DFT results

r²SCAN+U+rVV10 shifted to the HSE06 gap gives Li2Fe2Cl7 (space group C2/m) an efficiency of an ideal solar cell 0.5 μm thick by direct absorption of 13.7 %.